At the DFT-HSE06 level, ordered Cu<sub>2</sub>SiTe<sub>2.5</sub>Se<sub>0.5</sub> (P1) shows a ΔH<sub>f</sub> of -0.22 eV/atom.
At the DFT-HSE06 level, a neutral H interstitial in RbKSn2Bi2 (P3m1) (24-atom cell) shows a calculated ε(lowest unoccupied) − ε(highest occupied) of 0.000 eV.
At the DFT-PBEsol level, the (110) surface of Pb4SnTe5 (I4/mmm) (9.6 Å film) shows an E<sub>vac</sub> − E<sub>VBM</sub> of 4.39 eV.
According to DFT-PBEsol, a neutral C interstitial in Rh<sub>2</sub>PdSi<sub>2</sub> (P4/mbm) (30-atom cell) has a maximum displacement of a host atom from its unrelaxed position of 0.171 Å.
According to mBEEF, shandite (Ni<sub>3</sub>Pb<sub>2</sub>S<sub>2</sub>) has a calculated ε(lowest unoccupied) − ε(highest occupied) of 0.000 eV.
At the SCAN level, the (100) surface plane of RbLiSe (P4/nmm) (16.0 Å film) shows a CBM depth below vacuum of 1.44 eV.
At the evGW0@r2SCAN level, the neutral Te self-interstitial in ordered Cd<sub>0.25</sub>Hg<sub>0.5</sub>Zn<sub>0.25</sub>Te (P-4m2) (32-atom cell) (remark: doubtful: the step to a band edge, which was taken from another method's bands, may not hold here) shows a calculated maximum gap around the Fermi energy of 0.716 eV and a calculated ε(lowest unoccupied) − ε(highest occupied) of 0.716 eV.
According to r2SCAN+D3(BJ)+SOC, Se incorporated on the As sublattice (site 5 of 8) in ordered In<sub>0.125</sub>Ga<sub>0.375</sub>Al<sub>0.5</sub>As (Cm) (1 in 24) (remark: doubtful: it includes the strain energy of another functional's geometry) has a substitution energy E<sub>sub</sub> of 0.69 eV.